DD-RSH-CAM predicts that a C-for-O substitution (CO) in YAG (YAG) (Ia-3d, No. 230) (remark: this charge state isn't settled) has a shortest C–Al bond length, q = -1 of 1.89 Å, a carbon displacement from the lattice site in the -1 charge state of 0.10 Å, a shortest C–Al bond length, q = -2 of 1.84 Å and a carbon displacement from the lattice site in the -2 charge state of 0.10 Å. HSE06 predicts that a C-for-N substitution (CN) in ordered Ga0.125Al0.875N (Cm, No. 8) (ordered alloy structure, 2a position with a local environment of 3 Al and 1 Ga, site–neighbour distances averaging 1.91 Å) (remark: this charge state isn't settled) has a shortest C–Al bond length, q = -1 of 1.89 Å and a carbon displacement from the lattice site in the -1 charge state of 0.02 Å.